Computed values

Al$_{4}$SiC$_{4}$ [P6$_{3}$mc, #186], element: C by r2SCAN, with a core hole => site-averaged carbon 1s XPS binding energy calculated with a core hole 281.55 eV, span of 1s XPS binding energies over all carbon sites 1.92 eV
magnesium sesquicarbide [C2/m, #12] by r2SCAN => shear modulus 69 GPa, E-modulus 172 GPa
Os$_{2}$LuNd$_{2}$ [Immm, #71] by r2SCAN (remark: 4f moments left out) => net magnetic moment μ 0.00 Bohr magnetons per atom
Cs2AgF6 [I4/mmm], (101) surface by r2SCAN => E$_{vac}$ − E$_{VBM}$ 6.76 eV
Ba2MnO4 [I4/mmm] by r2SCAN+U => net magnetic moment μ 0.00 Bohr magnetons per atom
orthorhombic zinc silicon nitride by r2SCAN => compression modulus 214 GPa
HfPt$_{2}$Si [Cmcm, #63] by the RPA on the volume (on r2SCAN's orbitals) => V$_{RPA}$ 15.83 Å3/atom
double perovskite NbLa$_{2}$LiO$_{6}$ (100) by r2SCAN => surface energy σ 0.94 J/m2
NiFeSi [Pnma, #62], double counting: fixed, bands: r2scan, kelvin: 600 by r2SCAN+DMFT at 600 K with a fixed double counting => relative DMFT spectral weight of the magnetic ions at the poorer gap edge (taken as 0 for no gap or a gap set by a wide band) 0.00 %, mean long-time local moment on iron in dynamical mean-field theory 0.73 μB
Cd$_{2}$Ge$_{2}$Sb$_{3}$N [C2, #5] by r2SCAN => net magnetic moment μ 0.00 Bohr magnetons per atom
BiLaF$_{6}$ (011) [Amm2, #38] by r2SCAN+rVV10 => surface energy σ 0.77 J/m2
MnMg$_{6}$O$_{8}$ (100) [Fm$\bar{3}$m, #225] by r2SCAN+U => surface energy σ 1.15 J/m2
MgP2 [Pna21] by diffusion Monte Carlo on cohesion (with LDA's fixed nodes) => cohesive energy E$_{coh}$ from diffusion quantum Monte Carlo 3.20 eV/atom
NbSbO$_{5}$ [C2/c, #15] by AFQMC on cohesion (with the RPA's size correction) => AFQMC atomization energy per atom 5.467 eV/atom, relative correlation contribution to the cohesive energy 47 %
Ga$_{3}$Fe$_{2}$Mn$_{4}$ [I4/mmm, #139] by r2SCAN => heat of formation -0.12 eV/atom
MnCo4Ga5 [P4/mmm] by r2SCAN+DMFT at 600 K with a fixed double counting, paramagnetic => DMFT bandgap E$_{g}$ in the PM phase 0.0 eV, largest DMFT instantaneous local moment m$_{inst}$ along the spin quantisation axis 2.90 μB, DMFT persistent local moment 2.41 μB
In2Si2O7 [C2/m] by r2SCAN+rVV10 => compression modulus 173 GPa
Sr3ZnNb2O9 [P-3m1] by the RPA on formation and cohesion (on r2SCAN's orbitals) => cohesive energy in the random-phase approximation 5.76 eV/atom, random-phase-approximation (RPA) formation energy -2.975 eV/atom
Sr$_{2}$TeF$_{2}$ [I4/mmm, #139] by r2SCAN => ε$_{elec}$ from r2SCAN 4.13
Hf3SnO8 [P2] by HSE06 => computed minimum vertical gap between the valence and conduction bands 5.65 eV, D$_{calc}$ 8.90 g/cc, formation energy with respect to competing phases 31 meV atom⁻¹
Ag$_{2}$La$_{4}$O [I4/mmm, #139] by r2SCAN => heat of formation -0.98 eV/atom
TaScC$_{2}$ [I4$_{1}$/amd, #141] by r2SCAN => shear modulus 193 GPa, E-modulus 460 GPa
Ba2CuOsO6 [I4/m], (112) surface by r2SCAN => E$_{vac}$ − E$_{F}$ 4.46 eV
SnGaNi$_{6}$ [P4/mmm, #123], double counting: following, bands: r2scan, kelvin: 600 by r2SCAN+DMFT at 600 K => relative DMFT spectral weight of the magnetic ions at the poorer gap edge (taken as 0 for no gap or a gap set by a wide band) 0.00 %
In$_{2}$AsP (112) [P$\bar{4}$m2, #115] by r2SCAN+rVV10 => E$_{vac}$ − E$_{VBM}$ 5.24 eV
Fe$_{2}$Mn$_{3}$Si$_{3}$ (10$\bar{1}$0) [P6$_{3}$/mcm, #193] by r2SCAN => surface energy σ 2.05 J/m2
eta-Fe$_{5}$Si$_{3}$ (0001) by r2SCAN => surface energy σ 1.84 J/m2
hafnium pentatelluride [Cmcm, #63] by HSE06 with spin-orbit coupling => spin–orbit lowering of the HSE06 gap E$_{g}$ 0.00 eV, E$_{g}$ (HSE06, no SOC) 0.00 eV
YSrBaSbO$_{6}$ [F$\bar{4}$3m, #216] by HSE06 => computed minimum vertical gap between the valence and conduction bands 5.61 eV
Ruddlesden-Popper Al$_{2}$Sm$_{2}$SrO$_{7}$ by r2SCAN => heat of formation -3.53 eV/atom
GaMn$_{2}$ [I4/mmm, #139] by r2SCAN => computed bandgap energy 0.00 eV [measured: GaMn2 (tetragonal DO22, I4/mmm): band gap 0 eV (a metal, no gap)]
rocksalt lithium iodide by r2SCAN => heat of formation -1.37 eV/atom [measured: formation enthalpy -271 kJ/mol, or -1.4 eV/atom (cubic)]